At the MACE-MPA-0 (machine-learned potential) level, In2OY6 (Fm-3m) shows a Voigt–Reuss–Hill shear modulus of 31.94 GPa, a VRH-averaged elastic modulus E of 80.98 GPa, a stiffness matrix element C11 of 90.93 GPa, a stiffness matrix element C12 of 41.64 GPa, a stiffness matrix element C44 of 38.00 GPa and a Poisson's ratio from the Hill-averaged bulk and shear moduli of 0.268. According to MACE-MPA-0 (machine-learned potential), In2S4Sc (Imma) has a Voigt–Reuss–Hill shear modulus of 15.56 GPa, a VRH-averaged elastic modulus E of 42.11 GPa, a Poisson's ratio from the Hill-averaged bulk and shear moduli of 0.353, a speed of sound (longitudinal, polycrystalline) of 4.117 km/s, a shear sound speed (polycrystalline) of 1.963 km/s and a θ_D from elastic constants of 229.0 K.